{"formula": "Ga6HfSc", "sg": "P4/mmm", "xc": "DFT-PBEsol", "density of states within about 0.4 eV of the Fermi level [states/eV per atom]": 0.320}
{"formula": "As2Ga3InN2", "sg": "Cm", "case": "(0 1 0) slab, 5.4 Å film", "xc": "DFT-PBEsol", "electron affinity [eV]": 4.59}